First-principles data

We ran r2SCAN+SOC on Ta3WMo(110) surface (C2/m, no. 12) (8.6 Å thick film) and found that its E_vac − EF is 4.3 eV.
We ran GGA-PBEsol on a (100) film of HfNbAg (about 8 Å thick) and found that its E_vac − EF is 3.8 eV.
When the (110) surface of TiRuRhIn (F-43m) (4.4 Å film) is calculated with r2SCAN+SOC, the E_vac − EF is 4.6 eV.
When a 2D form of MoSeTe (P6_3mc, no. 186) (4-layer stack) is calculated with rev-vdW-DF2 (remark: doubtful), the E_vac − EF is 3.7 eV.
We ran rVV10 on a 2D form of TaWS4 (Pmmn, no. 59) (3-layer stack) and found that its E_vac − EF is 6.0 eV.
When a (100) film of CaVO3 (about 8 Å thick) is calculated with GGA-PBEsol, the E_vac − EF is 3.7 eV.
When MoPd2(11-20) surface (R-3m, no. 166) (11.0 Å thick film) is calculated with BLYP, the E_vac − EF is 4.1 eV.
We ran MS-PBEl on the (311) surface of L12 TaIr3 (Pm-3m) (5.9 Å film) and found that its E_vac − EF is 4.6 eV.
We ran r²SCAN on Ti2Ni(110) surface (Cmcm, no. 63) (8.5 Å thick film) and found that its E_vac − EF is 3.9 eV.
When a (10-10) film of AuBi (about 12 Å thick) is calculated with r²SCAN, the E_vac − EF is 3.9 eV.
When Ti4Ta2C5(110) surface (C2/m, no. 12) (8.8 Å thick film) is calculated with r²SCAN, the E_vac − EF is 3.0 eV.
When Co2NiCu2(110) surface (I4mm, no. 107) (6.9 Å thick film) is calculated with HSE, the E_vac − EF is 4.3 eV.
When the (010) surface of W4Ni3 (Cm) (6.6 Å film) is calculated with GGA-PBEsol (remark: doubtful: the cell's symmetry or starting geometry may have kept it from a lower structure), the E_vac − EF is 4.4 eV.
When Y2Pd4Sn(10-11) surface (R-3m, no. 166) (7.7 Å thick film) is calculated with GGA-PBEsol, the E_vac − EF is 3.3 eV.
When CoNi2Cu(11-20) surface (R-3m, no. 166) (3.7 Å thick film) is calculated with HSE, the E_vac − EF is 4.2 eV.
We ran r²SCAN on AuSb(110) surface (Fm-3m, no. 225) (8.0 Å thick film) and found that its E_vac − EF is 4.8 eV.
When the (10-10) surface of TaMo5 (P-3m1) (3.9 Å film) is calculated with HSEsol+SOC, the E_vac − EF is 4.2 eV.
We ran GGA-PBEsol on HfNb2Si2(100) surface (P4/mbm, no. 127) (13.6 Å thick film) and found that its E_vac − EF is 4.2 eV.
When a (001) slab of Fe5Ni6Ge (ca. 10 Å thick, in the ordered crystal's own setting, outermost Fe sites occupied by Co) is calculated with GGA-PBEsol, the E_vac − EF is 4.8 eV.
When a P atom occupying an O lattice site in a sheet of HPbOI (x_P = 16.7%) is calculated with r2SCAN+rVV10 (remark: doubtful), the E_vac − EF is 5.0 eV.
When a (10-10) slab of V6Au (t_film ≈ 10 Å, surface ∥ parent {541}_cubic) is calculated with HSE, the E_vac − EF is 4.3 eV.
We ran r2SCAN+SOC on LaPt(110) surface (Fm-3m, no. 225) (8.4 Å thick film) and found that its E_vac − EF is 3.3 eV.
We ran HSE on Ag7Cu3(110) surface (P4mm, no. 99) (6.0 Å thick film) and found that its E_vac − EF is 4.3 eV.
When a (110) slab of Ti2NbRu3 (around 9 Å thick, {110} surface in the parent cubic setting, substitutional Al on the outermost Ru sites) is calculated with r²SCAN, the E_vac − EF is 4.5 eV.